Computed values

a-InGaZnO4, O atom (bonded to 2 In and 1 Zn; 3.27 Å from the defect) at interstitial H (charge +1; as a hydroxyl; nearest metals Ga at 2.5 Å, In at 2.6 Å, In at 2.7 Å, In at 2.9 Å and Ga at 2.9 Å) | HSE06 on r²SCAN geometries (remark: such values missed their lab check; a learned potential made the glass; includes a lasting rearrangement of the glass) | quadrupole coupling C_Q of ¹⁷O 5.90 MHz